Calculated properties

1. RuCoNiSi6 [P3m1]: MACE-MPA-0 (machine-learned potential) bulk modulus 168 GPa
2. CaSrZr2O6 [Cmmm]: SevenNet-0+D3(BJ) (machine-learned potential) bulk modulus 152 GPa
3. CaAg4Sb2 [R-3m]: MACE-MPA-0 (machine-learned potential) bulk modulus 49 GPa
4. cobalt [Fm-3m]: DFT (PBEsol) bulk modulus 229 GPa; vs experiment: bulk modulus = 187 GPa (fcc)
5. Mg4SnSiO8 [F-43m]: rigid-ion Morse (force field) bulk modulus 149 GPa
6. Zr4S7Se [R3m]: DFT (PBE) bulk modulus 39 GPa
7. ZrNbC2 [Pmmn]: MACE-MPA-0 (machine-learned potential) bulk modulus 297 GPa
8. half-Heusler ZrPdSn: DFT (PBEsol) bulk modulus 132 GPa
9. NbRu2Ag [Fm-3m]: PET-MAD-S 1.6 (machine-learned potential) bulk modulus 210 GPa
10. HfCrC2 [P4/mmm]: DFT (r2SCAN) (remark: not the ground state) bulk modulus 229 GPa
11. B4N3P [P-6m2]: PBE+D3(BJ) bulk modulus 105 GPa
12. NbCrAlC [P63mc]: MACE-MPA-0 (machine-learned potential) bulk modulus 179 GPa